Formula, Symmetry, System, Functional, Remark, Result
OH⁻-mediated Si–N bond scission in the SiCN model cluster SiF3-N(CH3)SiH3 in water, -, "3 additional explicit H₂O, etchant at 1 mol L⁻¹, associative reaction path", DLPNO-CCSD(T)/CBS//B3LYP-D4 plus ωB97M-V/SMD solvation, this method missed its lab check; ωB97M-V's Si-N barriers are far below those from measured etch rates, "Gibbs energy barrier at 25 °C (largest rise from the reactants or any minimum reached first) 48.8 kJ/mol; log10 of the Eyring rate per bond in s⁻¹ (25 °C, 1 mol/L of etchant) 4.2"
Ni3Si, Pm-3m, Ga_Si defect, r²SCAN, -, Bader charge of Ga 0.47 e; magnetic moment of Ga 0.02 μB; relaxation volume 2.6 Å³; shortest Ga-Ni distance 2.48 Å
TaF5 adsorbed on the Al-terminated Al3Ta(110) surface pre-covered by 17.9 Ta nm⁻², -, 1.4 nm² surface supercell, rev-vdW-DF2, an adsorbed state may be short-lived; it may split as it lands, shortest bond from adsorbate Ta to surface Ta 2.88 Å; shortest bond from adsorbate F to surface Ta 2.07 Å; longest Ta-F bond length within the adsorbate 2.17 Å
amorphous InGaO_x (In/Ga = 2/1), -, "O atom (neighbours Ga at 1.91 Å (which has 4 O), Ga at 1.97 Å (5 O), In at 2.23 Å (5 O), In at 2.26 Å (5 O); 2.9 Å from the defect) at an O vacancy (charge +2; the missing O was bonded to 2 In and 1 Ga; nearest metals Ga at 1.8 Å, In at 2.5 Å, In at 2.6 Å, In at 2.9 Å and In at 3.4 Å)", r²SCAN with a full core hole, such values missed their lab check; a learned potential made the glass; includes a lasting rearrangement of the glass, shift of the onset of the O K-edge absorption (relative to the same atom without the defect) -0.22 eV; shift of the centroid of the O K-edge absorption (relative to the same atom without the defect) 0.18 eV
HfSi2, Cmcm, "free-standing (110) nanofilm (thickness 1.89 nm), 32-layer slab, Si-terminated on both sides, outermost Si–Si interlayer spacing 0.38 Å before relaxation, transport along [001] at 300 K", PBEsol on rescaled r²SCAN geometries, not checked against measurements, ballistic conductance per width (Fermi level shifted by -0.2 eV) 6.22 G₀/nm; ballistic conductance per width (Fermi level shifted by -0.1 eV) 6.88 G₀/nm; ballistic conductance per width (Fermi level shifted by +0.1 eV) 6.02 G₀/nm; ballistic conductance per width (Fermi level shifted by +0.2 eV) 6.39 G₀/nm
amorphous GaZnO_x (Ga/Zn = 1/5), -, "H atom (neighbours Zn at 1.63 Å (which has 3 O), Zn at 1.77 Å (4 O); nearest O at 2.57 and 2.66 Å) at an O vacancy holding two H (charge 0; as two H on metals; the missing O was bonded to 4 Zn; nearest metals Zn at 2.0 Å, Zn at 2.1 Å, Zn at 2.4 Å, Zn at 2.8 Å and Zn at 2.9 Å)", HSE06 on r²SCAN geometries, "such values missed their lab check, which had only other elements; a learned potential made the glass; includes a lasting rearrangement of the glass; the sign means little, as η is near 1", quadrupole coupling C_Q of ²H 0.046 MHz; field-gradient asymmetry η 0.91
fluorite CaF2, -, "Br_F defect, growth conditions chosen to minimise the dopant's formation energy, chemical potentials of -3.53 eV (Br) and -6.36 eV (F) referenced to the elements", r²SCAN with HSE06 band edges, not checked against measurements, formation energy with Fermi level at valence band top (charge +1) 0.24 eV; formation energy with Fermi level at valence band top (charge 0) 2.44 eV; formation energy with Fermi level at valence band top (charge -1) 11.83 eV; formation energy with Fermi level in mid gap 2.44 eV
amorphous InGaZnO4 of low density (5.24 g/cm³), -, "O vacancy holding one H (charge 0; as H on metal; the missing O was bonded to 1 Ga and 2 Zn; nearest metals Ga at 1.7 Å, Zn at 1.8 Å, Zn at 1.8 Å, In at 3.1 Å and Zn at 3.5 Å)", HSE, not checked against measurements; a learned potential made the glass; it may ionize in a larger cell, energy relative to the mean of the two neighbouring charge states (positive if this form is never stable) 1.33 eV
one F atom on free-standing graphene with a divacancy rebuilt as three pentagons and three heptagons, -, -, rev-vdW-DF2 on r²SCAN+rVV10 geometries, "r2SCAN+rVV10 missed the one such barrier measured; bonds of the sheet break open; partly strain, at r2SCAN+rVV10's lattice constant", energy relative to the free atom (at the transition state for passing through) 1.33 eV; energy relative to ½ F2 (at the transition state for passing through) 2.50 eV; energy relative to an adatom on the pristine sheet (at the transition state for passing through) 3.22 eV
ordered Hf0.5Zr0.5O2, Pc, "Ta_Hf-C_O associate, chemically ordered alloy, most stable configuration at every charge state", DD-r²SCAN, its two charges lie on unlike sites or axes; not checked against measurements, transition level above valence band (-1/-3) 5.66 eV; pressure coefficient of the transition level's height above the valence band (-1/-3) 22 meV/GPa; pressure coefficient of the transition level's depth below the conduction band (-1/-3) -9 meV/GPa
HfO2, Pca21, "In on Hf's site, net spin 1 μB at charge -2 and 0 μB at charge -3", r²SCAN + one-dimensional multiphonon theory with HSE06 coupling, "one charge is never the lowest (negative U); the same atoms are lower as another defect; one vibration describes it poorly; such values missed their lab check badly, and real capture can be far faster", direct multiphonon capture cross-section at 300 K (electron capture at charge -2) 1.4e-21 cm²
"aqueous conversion of [Ru(C2H3O2)(OH)3(H2O)2] (octahedral, triplet, ligand bound by 1 carboxyl O) to [Ru(C2H3O2)(OH)3(H2O)] (trigonal bipyramidal, singlet, ligand bound by 1 carboxyl O)", -, "balanced by liquid water; ligand, in any protonation state: acetate", ωB97M-V/SMD//B3LYP-D4 with 12 explicit outer waters and a learned potential's vibrations, not checked against measurements; unsure by about 10 kJ/mol, standard Gibbs energy change at 25 °C 24.0 kJ/mol